Simulation summary

r2SCAN+rVV10 predicts that the reaction MoO2Br2 → MoO2Br* + Br* on clean TiN(100) (surface cell area 1.16 nm²) has a QTAIM charge of the reacting Ti atom at the transition state of 1.85 e, a QTAIM charge of the reacting N atom at the transition state of -1.75 e, a QTAIM charge of the reacting Mo atom at the transition state of 1.69 e and a QTAIM charge of the reacting Br atom at the transition state of -0.68 e.

r2SCAN+rVV10 gives the reaction Ru(acac)2(CO)2 → Ru(acac)(CO)2* + acac* (with further changes of bonds; Ru(acac)2(CO)2 = bis(acetylacetonato)dicarbonylruthenium) on clean (001) surface of C54-TiSi₂ (surface cell area 1.57 nm²) (remark: crowded by its periodic images; other bonds change too; the slab has a lower form) a QTAIM charge of the reacting Ti atom at the transition state of 1.43 e and a QTAIM charge of the reacting Ru atom at the transition state of 0.85 e.

r2SCAN+rVV10 predicts that the etch step HF(g) → F (on 1 Ti) + H (on 1 C) (HF breaking its H-F bond) on bare TiC(100) (1.21 nm² cell) has a Bader atomic charge of the reacting titanium atom in the transition-state structure of 1.85 e, a Bader atomic charge of the reacting carbon atom in the transition-state structure of -1.77 e, a Bader atomic charge of the reacting fluorine atom in the transition-state structure of -0.75 e and a Bader atomic charge of the reacting hydrogen atom in the transition-state structure of 0.54 e.

r2SCAN+rVV10 predicts that the etch step *TiF2 + *O + HF(g) + H2O(g) → *TiF2-F + *O-H + H2O(g) (HF splitting its H-F bond over TiF2 and O, with H2O as the proton's relay) on fluorinated anatase TiO2(101), with 5.2 terminal F and 5.2 bridging F per nm² (1.16 nm² cell) (remark: the saddle covers only a later part of the step) has a Bader atomic charge of the reacting titanium atom in the transition-state structure of 2.43 e and a Bader atomic charge of the reacting fluorine atom in the transition-state structure of -0.69 e.